{"compound": "amorphous Ga-Zn-O with Ga:Zn = 2:1", "system": "O atom (bonded to 3 Ga; 3.22 Å from the defect) at an O vacancy with one H 3.5 Å away (charge -1; as H on metal; the missing O was bonded to 2 Ga and 1 Zn; the metals nearest to the vacant site are Ga at 1.3 Å, Ga at 1.8 Å, Zn at 2.1 Å, Ga at 3.2 Å and Ga at 3.5 Å)", "method": "LAK on r2SCAN geometries", "remark": "such values missed their lab check; a learned potential made the glass; metals trap two of the electrons", "¹⁷O C_Q [MHz]": 4.85}
{"compound": "amorphous oxide with a metal composition of In:Ga:Zn = 4:1:1", "system": "O atom (bonded to 4 In; 3.39 Å from the defect) at an O vacancy (charge +2; the missing O was bonded to 4 In; nearest metals In at 2.0 Å, In at 2.6 Å, In at 2.6 Å, In at 2.7 Å and In at 3.6 Å)", "method": "LAK on r2SCAN geometries", "remark": "such values missed their lab check; a learned potential made the glass; includes a lasting rearrangement of the glass", "¹⁷O C_Q [MHz]": -2.12}
{"compound": "amorphous oxide with a metal composition of In:Ga:Zn = 1:4:1", "system": "O atom (bonded to 2 Ga and 1 Zn; 3.00 Å from the defect) at an O vacancy (charge 0; the missing O was bonded to 3 Ga; nearest metals Ga at 2.2 Å, Ga at 2.3 Å, Ga at 2.3 Å, Zn at 2.8 Å and Ga at 3.1 Å)", "method": "HSE06 on r2SCAN geometries", "remark": "such values missed their lab check; a learned potential made the glass; includes a lasting rearrangement of the glass", "¹⁷O C_Q [MHz]": 5.23}
{"compound": "amorphous In2O3", "system": "O atom (bonded to 3 In; 3.07 Å from the defect) at interstitial H (charge +1; as a hydroxyl; nearest metals In at 2.6 Å, In at 2.7 Å, In at 2.7 Å, In at 2.9 Å and In at 2.9 Å)", "method": "LAK on r2SCAN geometries", "remark": "such values missed their lab check; a learned potential made the glass", "¹⁷O C_Q [MHz]": 5.02}
{"compound": "amorphous oxide with a metal composition of In:Ga:Zn = 2:3:1", "system": "O atom (bonded to 1 In, 1 Ga and 1 Zn; 3.64 Å from the defect) at an O vacancy (charge 0; the missing O was bonded to 2 In, 1 Ga and 1 Zn; nearest metals In at 1.9 Å, Ga at 2.2 Å, Zn at 2.4 Å, In at 2.8 Å and Ga at 3.5 Å)", "method": "r2SCAN meta-GGA", "remark": "such values missed their lab check; a learned potential made the glass", "¹⁷O C_Q [MHz]": 3.53, "EFG asymmetry parameter η": 0.44}
{"compound": "amorphous In-Ga-O with In:Ga = 2:1", "system": "O atom (neighbours Ga at 1.88 Å (which has 5 O), In at 2.03 Å (4 O), In at 2.28 Å (6 O), In at 2.31 Å (6 O); 3.87 Å from the defect) at an O vacancy (charge +2; the missing O was bonded to 2 In and 1 Ga; nearest metals Ga at 2.0 Å, In at 2.0 Å, In at 2.5 Å, In at 3.4 Å and In at 3.4 Å)", "method": "LAK on r2SCAN geometries", "remark": "such values missed their lab check; a learned potential made the glass", "¹⁷O C_Q [MHz]": -2.92, "EFG asymmetry parameter η": 0.48}
{"compound": "amorphous oxide with a metal composition of In:Ga:Zn = 1:2:1", "system": "O atom (bonded to 1 In and 2 Ga; 2.78 Å from the defect) at interstitial H (charge +1; as a hydroxyl; nearest metals Zn at 2.2 Å, Zn at 2.6 Å, Ga at 2.7 Å, Ga at 2.8 Å and In at 2.9 Å)", "method": "LAK on r2SCAN geometries", "remark": "such values missed their lab check; a learned potential made the glass", "¹⁷O C_Q [MHz]": 4.94}
{"compound": "amorphous In-Ga-O with In:Ga = 1:5", "system": "O atom (bonded to 4 Ga; 3.66 Å from the defect) at interstitial H (charge -1; as a hydroxyl; nearest metals Ga at 2.2 Å, Ga at 2.4 Å, In at 2.7 Å, In at 3.0 Å and Ga at 3.2 Å)", "method": "LAK on r2SCAN geometries", "remark": "such values missed their lab check; a learned potential made the glass; metals trap two of the electrons, and in HSE06 such forms are almost never as stable as charge +1; includes a lasting rearrangement of the glass", "¹⁷O C_Q [MHz]": -4.01}
{"compound": "amorphous In-Ga-Zn oxide (In:Ga:Zn = 3:1:2)", "system": "O atom (bonded to 1 In, 1 Ga and 2 Zn; 3.41 Å from the defect) at an O vacancy holding one H (charge -1; as H on metal; the missing O was bonded to 1 In and 2 Zn; nearest metals Zn at 1.8 Å, In at 1.9 Å, Zn at 1.9 Å, In at 3.1 Å and Ga at 3.5 Å)", "method": "LAK on r2SCAN geometries", "remark": "such values missed their lab check; a learned potential made the glass; it may ionize in a larger cell; metals trap two of the electrons, and in HSE06 such forms are almost never as stable as charge +1; the sign means little, as η is near 1", "¹⁷O C_Q [MHz]": -2.09}
{"compound": "amorphous In-Zn oxide (In:Zn = 1:2)", "system": "O atom (bonded to 1 In and 3 Zn; 3.24 Å from the defect) at interstitial H (charge -1; as H on metal; nearest metals Zn at 1.8 Å, In at 1.9 Å, In at 2.3 Å, Zn at 2.8 Å and Zn at 3.2 Å)", "method": "HSE06 on r2SCAN geometries", "remark": "such values missed their lab check; a learned potential made the glass; usually not the lowest form at this charge; includes a lasting rearrangement of the glass", "¹⁷O C_Q [MHz]": -1.42}
{"compound": "amorphous Ga-Zn oxide (Ga:Zn = 1:2)", "system": "O atom (bonded to 1 Ga and 3 Zn; 2.76 Å from the defect) at an O vacancy with one H 3.9 Å away (charge -1; as H on metal; the missing O was bonded to 1 Ga and 3 Zn; the metals nearest to the vacant site are Zn at 1.5 Å, Zn at 1.6 Å, Zn at 1.8 Å, Zn at 2.0 Å and Zn at 3.3 Å)", "method": "LAK on r2SCAN geometries", "remark": "such values missed their lab check; a learned potential made the glass; metals trap two of the electrons, and in HSE06 such forms are almost never as stable as charge +1", "¹⁷O C_Q [MHz]": -1.77}
{"compound": "amorphous Ga-Zn oxide (Ga:Zn = 5:1)", "system": "O atom (bonded to 2 Ga and 1 Zn; 3.09 Å from the defect) at an O vacancy holding one H (charge +1; as H on metal; the missing O was bonded to 3 Ga; nearest metals Ga at 1.7 Å, Ga at 1.8 Å, Ga at 2.6 Å, Ga at 3.3 Å and Ga at 3.4 Å)", "method": "r2SCAN meta-GGA", "remark": "such values missed their lab check; a learned potential made the glass; includes a lasting rearrangement of the glass", "¹⁷O C_Q [MHz]": 5.17, "EFG asymmetry parameter η": 0.75}
{"compound": "amorphous In-Ga-Zn oxide (In:Ga:Zn = 5:1:6)", "system": "O atom (bonded to 1 In and 3 Zn; 3.08 Å from the defect) at an O vacancy with one H 3.7 Å away (charge -1; as H on metal; the missing O was bonded to 2 In and 2 Zn; the metals nearest to the vacant site are Zn at 1.8 Å, In at 2.0 Å, Zn at 2.3 Å, In at 2.7 Å and In at 3.4 Å)", "method": "LAK on r2SCAN geometries", "remark": "such values missed their lab check; a learned potential made the glass; it may ionize in a larger cell; metals trap two of the electrons, and in HSE06 such forms are almost never as stable as charge +1", "¹⁷O C_Q [MHz]": -1.39}
{"compound": "amorphous In-Ga oxide (In:Ga = 3:1)", "system": "O atom (bonded to 1 In and 2 Ga at 1.93 to 2.04 Å), defect-free, quenched sample 5", "method": "r2SCAN meta-GGA", "remark": "such values missed their lab check; a learned potential made the glass", "¹⁷O C_Q [MHz]": 5.14, "EFG asymmetry parameter η": 0.31}
{"compound": "amorphous In-Ga-O with In:Ga = 1:1", "system": "O atom (bonded to 1 In and 2 Ga; 3.20 Å from the defect) at interstitial H (charge +1; as a hydroxyl; nearest metals Ga at 2.4 Å, Ga at 2.7 Å, In at 2.8 Å, In at 2.8 Å and In at 2.8 Å)", "method": "r2SCAN meta-GGA", "remark": "such values missed their lab check; a learned potential made the glass", "¹⁷O C_Q [MHz]": 5.42, "EFG asymmetry parameter η": 0.69}
{"compound": "amorphous In-Zn-O with In:Zn = 5:1", "system": "O atom (bonded to 3 In; 2.88 Å from the defect) at interstitial H (charge +1; as a hydroxyl; nearest metals Zn at 2.4 Å, In at 2.7 Å, In at 2.8 Å, In at 3.0 Å and In at 3.5 Å)", "method": "HSE06 on r2SCAN geometries", "remark": "such values missed their lab check; a learned potential made the glass; the sign means little, as η is near 1", "¹⁷O C_Q [MHz]": 5.52}
{"compound": "amorphous oxide with a metal composition of In:Ga:Zn = 3:1:1", "system": "O atom (bonded to 3 In and 1 Ga; 2.47 Å from the defect) at an O vacancy with one H 2.8 Å away (charge -1; as H on metal; the missing O was bonded to 3 In; the metals nearest to the vacant site are In at 1.6 Å, In at 1.8 Å, In at 2.3 Å, In at 3.2 Å and Ga at 3.6 Å)", "method": "r2SCAN meta-GGA", "remark": "such values missed their lab check; a learned potential made the glass; it may ionize in a larger cell; metals trap two of the electrons, and in HSE06 such forms are almost never as stable as charge +1", "¹⁷O C_Q [MHz]": -2.13, "EFG asymmetry parameter η": 0.14}
{"compound": "amorphous Ga-Zn-O with Ga:Zn = 1:1", "system": "O atom (bonded to 4 Zn at 1.90 to 1.99 Å), melt-quench model no. 6, without defects", "method": "r2SCAN meta-GGA", "remark": "such values missed their lab check; a learned potential made the glass", "¹⁷O C_Q [MHz]": -2.33, "EFG asymmetry parameter η": 0.65}
{"compound": "amorphous In-Zn oxide (In:Zn = 2:1)", "system": "O atom (bonded to 3 In and 1 Zn at 1.91 to 2.33 Å), defect-free, quenched sample 6", "method": "HSE06 on r2SCAN geometries", "remark": "such values missed their lab check; a learned potential made the glass", "¹⁷O C_Q [MHz]": 3.07}
{"compound": "amorphous oxide with a metal composition of In:Ga:Zn = 1:3:6", "system": "O atom (bonded to 1 Ga and 3 Zn; 3.11 Å from the defect) at interstitial H (charge -1; as H on metal; nearest metals Zn at 1.7 Å, Zn at 1.9 Å, Zn at 2.0 Å, Zn at 3.1 Å and Zn at 3.4 Å)", "method": "LAK on r2SCAN geometries", "remark": "such values missed their lab check; a learned potential made the glass; usually not the lowest form at this charge; includes a lasting rearrangement of the glass", "¹⁷O C_Q [MHz]": -3.97}
{"compound": "amorphous oxide with a metal composition of In:Ga:Zn = 3:2:1", "system": "O atom (bonded to 3 In and 1 Zn; 3.37 Å from the defect) at an O vacancy holding one H (charge +1; as H on metal; the missing O was bonded to 1 In, 1 Ga and 2 Zn; nearest metals Ga at 1.9 Å, Zn at 2.3 Å, In at 2.5 Å, Zn at 2.6 Å and Ga at 3.2 Å)", "method": "r2SCAN meta-GGA", "remark": "such values missed their lab check; a learned potential made the glass; includes a lasting rearrangement of the glass", "¹⁷O C_Q [MHz]": -2.39, "EFG asymmetry parameter η": 0.87}
{"compound": "InGaZnO4 (amorphous, low density, 4.75 g/cm³)", "system": "O atom (bonded to 2 In and 2 Zn; 3.69 Å from the defect) at an O vacancy with one H 4.3 Å away (charge +1; as H on metal; the missing O was bonded to 2 In and 1 Ga; the metals nearest to the vacant site are Ga at 1.9 Å, In at 2.4 Å, In at 2.9 Å, Zn at 3.3 Å and Zn at 4.0 Å)", "method": "r2SCAN meta-GGA", "remark": "such values missed their lab check; a learned potential made the glass", "¹⁷O C_Q [MHz]": -2.62, "EFG asymmetry parameter η": 0.82}
{"compound": "amorphous In-Ga oxide (In:Ga = 1:2)", "system": "O atom (bonded to 1 In and 3 Ga at 1.86 to 2.39 Å), defect-free, quenched sample 7", "method": "r2SCAN meta-GGA", "remark": "such values missed their lab check; a learned potential made the glass", "¹⁷O C_Q [MHz]": 3.76, "EFG asymmetry parameter η": 0.36}
{"compound": "amorphous In-Zn oxide (In:Zn = 1:1)", "system": "O atom (bonded to 3 In and 1 Zn; 2.93 Å from the defect) at an O vacancy holding one H (charge +1; as H on metal; the missing O was bonded to 2 In and 2 Zn; nearest metals Zn at 1.9 Å, In at 2.1 Å, Zn at 2.6 Å, In at 3.0 Å and In at 3.6 Å)", "method": "LAK on r2SCAN geometries", "remark": "such values missed their lab check; a learned potential made the glass; the sign means little, as η is near 1", "¹⁷O C_Q [MHz]": -2.09}
{"compound": "amorphous In-Zn-O with In:Zn = 1:5", "system": "O atom (bonded to 4 Zn; 2.68 Å from the defect) at interstitial H (charge +1; as a hydroxyl; nearest metals Zn at 2.4 Å, Zn at 2.4 Å, Zn at 2.5 Å, Zn at 2.8 Å and Zn at 2.8 Å)", "method": "r2SCAN meta-GGA", "remark": "such values missed their lab check; a learned potential made the glass", "¹⁷O C_Q [MHz]": -2.07, "EFG asymmetry parameter η": 0.32}
{"compound": "amorphous oxide with a metal composition of In:Ga:Zn = 10:1:1", "system": "O atom (bonded to 3 In and 1 Ga at 1.89 to 2.51 Å), melt-quench model no. 5, without defects", "method": "HSE06 on r2SCAN geometries", "remark": "such values missed their lab check; a learned potential made the glass", "¹⁷O C_Q [MHz]": -1.48}
{"compound": "amorphous In-Ga-Zn oxide (In:Ga:Zn = 2:1:2)", "system": "O atom (bonded to 3 In and 1 Zn; 3.18 Å from the defect) at an O vacancy holding one H (charge +1; as H on metal; the missing O was bonded to 1 In and 3 Zn; nearest metals Zn at 1.9 Å, Zn at 2.3 Å, Zn at 2.5 Å, In at 2.8 Å and Zn at 3.8 Å)", "method": "HSE06 on r2SCAN geometries", "remark": "such values missed their lab check; a learned potential made the glass", "¹⁷O C_Q [MHz]": 2.25}
{"compound": "amorphous In-Ga-Zn oxide (In:Ga:Zn = 1:3:2)", "system": "O atom (bonded to 2 Ga and 1 Zn; 3.46 Å from the defect) at interstitial H (charge +1; as a hydroxyl; nearest metals Ga at 2.5 Å, Ga at 2.5 Å, Ga at 3.3 Å, Zn at 3.4 Å and Ga at 3.5 Å)", "method": "r2SCAN meta-GGA", "remark": "such values missed their lab check; a learned potential made the glass", "¹⁷O C_Q [MHz]": 5.57, "EFG asymmetry parameter η": 0.07}
{"compound": "amorphous oxide with a metal composition of In:Ga:Zn = 2:1:3", "system": "O atom (bonded to 1 Ga and 3 Zn at 1.96 to 2.03 Å), melt-quench model no. 3, without defects", "method": "HSE06 on r2SCAN geometries", "remark": "such values missed their lab check; a learned potential made the glass", "¹⁷O C_Q [MHz]": 1.42}
{"compound": "amorphous oxide with a metal composition of In:Ga:Zn = 4:2:3", "system": "O atom (bonded to 1 In, 1 Ga and 2 Zn; 3.51 Å from the defect) at an O vacancy (charge 0; the missing O was bonded to 2 In and 2 Zn; nearest metals Zn at 1.8 Å, In at 1.9 Å, Zn at 2.1 Å, In at 2.4 Å and Ga at 3.4 Å)", "method": "r2SCAN meta-GGA", "remark": "such values missed their lab check; a learned potential made the glass; the sign means little, as η is near 1", "¹⁷O C_Q [MHz]": -0.97, "EFG asymmetry parameter η": 0.99}